Compound & Symmetry & Case & Functional & Remark & Result \\
\hline
triclinic Mg8Ga3 & P-1 & - & r2SCAN & - & nearest-neighbour bond length d(Mg–Ga) 2.74 angstrom \\
tetragonal RbHgF & P4/nmm & - & r2SCAN + SOC & - & spin splitting ΔEVB 0.00 meV; valence-band spin-splitting constant 0.00 eV Å; spin-splitting energy ΔE (CB) 0.00 meV; spin-splitting coefficient α for conduction electrons 0.00 eV Å \\
hexagonal NdCdTl & P6_3/mmc & - & r2SCAN & - & lightness (L*) 76; a* 0.00; b* (CIELAB color) 0.00; CIELAB chroma C* 0.00 \\
monoclinic V2(SO4)3 (vanadium(III) sulphate) & C2/c & - & r2SCAN+U & - & electron DOS effective mass 3.4 m_e; CB effective density of states at 300 K 1.6e+20 cm^-3; energy distance to the next-lowest conduction band with the same spin orientation 0.01 eV; separation between the spin-up and spin-down conduction band minima 1.31 eV; valence-band hole effective mass 10 m_e; density-of-states mass md* for holes 4.1 m_e \\
tetragonal NbMn2Ni9 & P4/mmm & - & r2SCAN & - & C11 287 GPa; C12 157 GPa; C13 157 GPa; C33 276 GPa; C44 136 GPa; C66 135 GPa \\
tetragonal Na2RaP2 & I4/mmm & - & r2SCAN+rVV10 & - & average volume per atom 25 A^3/atom \\
rhombohedral SrCa2SbO6 & R-3 & - & r2SCAN & - & formation energy from the elements -2.4 eV atom⁻¹ \\
hexagonal Sr2Pt7Al12 & P-6 & - & r2SCAN & - & (ρλ)_max (worst transport axis) 36.8 ×10⁻¹⁶ Ω m² \\
monoclinic Tl2DyBiSe4 & P2/m & - & r2SCAN+rVV10 & - & valence-band separation Ev1 − Ev2 1.05 eV \\
tetragonal Ti5CoAs2 & I4/mcm & - & r2SCAN & - & average Ti Bader charge 1.08 e; average Co Bader charge -1.78 e; average As Bader charge -1.82 e \\
TiVC & P3m1 & - & r2SCAN & - & ⟨ε2^inter⟩ (800–2500 nm) 33 \\
monoclinic SrHfS3 (strontium hafnium sulfide) & P2_1/m & - & r2SCAN & - & theoretical direct gap Eg^dir 1.34 eV; theoretical band gap with SOC 1.32 eV \\
orthorhombic NdEuCuS3 & Pnma & Mössbauer hyperfine parameters of 151Eu & r2SCAN & - & Eu isomer shift relative to EuF3 -11.9 mm/s; Mössbauer quadrupole coupling of europium -4.59 mm/s; europium electric field gradient (Vzz) -3.66 ×10²¹ V/m²; Eu quadrupolar asymmetry parameter ηQ 0.35 \\
rhombohedral Sc2CSb & R-3m & - & r2SCAN & - & scandium 3d density of states at the Fermi energy per eV per scandium atom 0.37; carbon 2p density of states at the Fermi energy per eV per carbon atom 0.014; antimony 5s density of states at the Fermi energy per eV per antimony atom 0.010; antimony 5p density of states at the Fermi energy per eV per antimony atom 0.26 \\
monoclinic K2PbHfTe4 & P2/m & - & r2SCAN shifted to the HSE06 gap + SOC & - & refractive index (589 nm, nearly ⊥ ab plane) 3.01; refractive index n along [010] at λ = 589 nm 3.62; refractive index at 589 nm in a direction 3° from the a axis 5.40 \\
rhombohedral AuTiS2 & R-3m & - & r2SCAN & - & titanium electric field gradient (Vzz) -3.42 ×10²¹ V/m²; Ti quadrupolar asymmetry parameter ηQ 0.00; magnitude of e²qQ/h at the Ti site 20.4 MHz; frequency of the uppermost Ti NQR line 4.38 MHz; sulfur electric field gradient (Vzz) 6.78 ×10²¹ V/m²; S quadrupolar asymmetry parameter ηQ 0.00 \\
hexagonal Hf3V2Ge3 & P6_3/mcm & - & r2SCAN & - & unscreened plasma frequency 2.23 eV; Fermi-surface rms average of vF 2.84 ×10⁵ m/s; product of resistivity and mean free path 32.0 ×10⁻¹⁶ Ω m²; lowest free-carrier plasma energy 1.63 eV; max. plasma freq. 3.10 eV; best-axis ρλ 19.0 ×10⁻¹⁶ Ω m² \\
tetragonal PdPt7Si2 & I4/mmm & - & r2SCAN & - & average volume per atom 15 A^3/atom \\
monoclinic ThMoTe2O9 & C2/c & - & r2SCAN & - & formation energy from the elements -2.1 eV atom⁻¹ \\
orthorhombic Ag8TiS6 & Pmn2_1 & - & r2SCAN + SOC & - & r2SCAN gap with SOC 1.11 eV \\
trigonal Cs3Na2ScF9 & P-3m1 & - & r2SCAN & - & magnitude of e²qQ/h at the Sc site 0.354 MHz; frequency of the uppermost Sc NQR line 0.076 MHz \\
orthorhombic Ca2CuAg3 & Fmmm & - & r2SCAN & - & copper electric field gradient (Vzz) 3.50 ×10²¹ V/m²; Cu quadrupolar asymmetry parameter ηQ 0.00; magnitude of e²qQ/h at the Cu site 18.6 MHz; frequency of the uppermost Cu NQR line 9.30 MHz \\
monoclinic Li6MnFe(CO3)2(PO4)2 & Pm & - & r2SCAN+U shifted to the HSE06 gap & - & static index of refraction (electronic only) 1.64; ε∞ 2.68; real refractive index (589 nm) 1.65; Δn(λ → ∞) 0.083; Δn at 589 nm 0.087; Abbe no. 60 \\
trigonal Ba2Mg12Al7 & P-3 & - & r2SCAN & - & Ba 5p electron count per atom (filled states) 6.0; barycentre of the filled part of the Ba 5p band referenced to the Fermi energy -13.65 eV; Al 3p electron count per atom (filled states) 3.5; barycentre of the filled part of the Al 3p band referenced to the Fermi energy -1.76 eV \\
trigonal RbMgAsCl6 & P312 & - & HSE06 & - & theoretical direct gap Eg^dir 4.54 eV; theoretical band gap with SOC 4.40 eV; theoretical direct gap Eg,dir with spin-orbit coupling included 4.42 eV \\
rhombohedral PuHIBr & R3m & - & r2SCAN+rVV10 & - & me* (∥ ab) 9.9 m_e \\
monoclinic La3Ga4Ge2 & C2/m & - & r2SCAN & metallic, and in good metals electrons carry most of the heat & Pugh's ratio B/G 1.26; longitudinal wave speed cL 4.70 km/s; S-wave velocity VS 2.92 km/s; average speed of sound 3.22 km/s; Debye temperature θD 334 K; minimum phonon thermal conductivity 0.71 W/(m·K) \\
Sc2SiO4(CO3) & P-1 & - & r2SCAN & - & C11 314 GPa; C12 110 GPa; C13 73.0 GPa; C22 240 GPa; C23 105 GPa; C33 259 GPa \\
trigonal TbAl2Ge2 & P-3m1 & - & r2SCAN & - & imaginary dielectric function ε2 (interband only) at 3 eV 18; imaginary dielectric function ε2 (interband only) at 5 eV 13 \\
monoclinic EuHf(PO4)2 & C2/m & - & r2SCAN & - & energy above the ground-state hull 11 meV atom⁻¹; energy of cohesion 6.21 eV atom⁻¹; mass per unit volume 5.21 g/cm^3; energy of formation including the spin-orbit interaction -3.042 eV atom⁻¹ \\
hexagonal TiRhIr & P6_3/mmc & - & r2SCAN & - & imaginary dielectric function ε2 (interband only) at 3 eV 38; imaginary dielectric function ε2 (interband only) at 5 eV 10 \\
trigonal ordered CaNi2Sn0.5Si0.5 & P-3m1 & - & r2SCAN & - & calcium 3d density of states at the Fermi energy per eV per calcium atom 0.23; nickel 3d density of states at the Fermi energy per eV per nickel atom 0.54; tin 5s density of states at the Fermi energy per eV per tin atom 0.025; tin 5p density of states at the Fermi energy per eV per tin atom 0.45; silicon 3p density of states at the Fermi energy per eV per silicon atom 0.41 \\